Simulation summary

r²SCAN gives a neutral Ag-on-Hf antisite (next to 9 Ag and 1 Pd) in Hf2PdAg3 (space group P4mm) (24-atom cell) an average outward movement of the atoms coordinating the defect site of 0.000 Å and a largest host-atom relaxation distance of 0.110 Å.
r²SCAN predicts that a neutral In vacancy (site 3 of 3) in In6GaP7 (space group P1) (28-atom cell) has an average outward movement of the atoms coordinating the defect site of -0.201 Å and a largest host-atom relaxation distance of 0.247 Å.
r²SCAN predicts that a neutral Ga vacancy in Sc2AgGa (space group P4/mmm) (32-atom cell) has an average outward movement of the atoms coordinating the defect site of -0.042 Å and a largest host-atom relaxation distance of 0.054 Å.
HSE predicts that a neutral vacant Cd site in CdO5SiSn (space group C2/c) (48-site supercell) has an average outward movement of the atoms coordinating the defect site of 0.058 Å and a largest host-atom relaxation distance of 0.217 Å.
r²SCAN+rVV10 predicts that a neutral vacant Te site (site 1 of 4) in MoSe2Te4W2 (space group P3m1) (36-site supercell) has an average outward movement of the atoms coordinating the defect site of -0.092 Å and a largest host-atom relaxation distance of 0.115 Å.
r²SCAN predicts that neutral Ti on the Rh site in Cu4RhTi (space group F-43m) (24-site supercell) has an average outward movement of the atoms coordinating the defect site of 0.017 Å and a largest host-atom relaxation distance of 0.139 Å.
r²SCAN gives a neutral vacant Mg site in InMgSc2 (space group Fm-3m) (32-site supercell) an average outward movement of the atoms coordinating the defect site of -0.108 Å and a largest host-atom relaxation distance of 0.108 Å.
r²SCAN+rVV10 gives a neutral Cl vacancy (site 2 of 3) in WCl4 (space group C2/m) (40-atom cell) an average outward movement of the atoms coordinating the defect site of 0.206 Å and a largest host-atom relaxation distance of 0.456 Å.
r²SCAN predicts that neutral Al on the As site (site 2 of 4) in Al7As4P3 (space group R3m) (56-site supercell) has an average outward movement of the atoms coordinating the defect site of 0.118 Å and a largest host-atom relaxation distance of 0.170 Å.
r²SCAN gives a neutral vacant O site (site 1 of 3) in double perovskite Ca2CoO6W (40-site supercell) an average outward movement of the atoms coordinating the defect site of 0.021 Å and a largest host-atom relaxation distance of 0.160 Å.
HSE gives a neutral vacant I site (next to 2 Ga, 3 K and 1 Na) in GaI4K2Na (space group P2/m) (32-site supercell) an average outward movement of the atoms coordinating the defect site of -0.102 Å and a largest host-atom relaxation distance of 0.762 Å.
r²SCAN predicts that neutral S on the Rh site in FeRhS4 (space group P2_1/c) (24-site supercell) has an average outward movement of the atoms coordinating the defect site of 0.127 Å and a largest host-atom relaxation distance of 0.214 Å.